Calculated properties

DFT-HSE06 run on LiAgLu2Te4 (P2/m) finished: enthalpy of mixing ΔH_mix from the P3̄m1 end members LiLuTe₂ and AgLuTe₂ = 1.198 meV/atom